Simulation summary

With ωB97M-V//ωB97X-D3(BJ), we obtain for the gas-phase dissociative ionization e⁻ + YH2 → YH⁺ + H + 2 e⁻ (remark: not checked against measurements) a thermodynamic energy threshold E_thr at 0 K of 8.92 eV. With ωB97M-V//ωB97X-D3(BJ), we obtain for the gas-phase dissociative electron attachment e⁻ + ZrH2Cl2 → ZrH2Cl⁻ + Cl (remark: not checked against measurements; a ground state's spin is unsure) a thermodynamic energy threshold E_thr at 0 K of 4.13 eV.